Within TM, the K2HOCl(100) surface in P2_1/m (12.1 Å film) is found to have an ionization energy of 4.4 eV.

Within GGA-PBEsol, a Te-on-Cl substitution in a sheet of HfS2Cl2 (1 in 12) is found to have an ionization energy of 5.8 eV.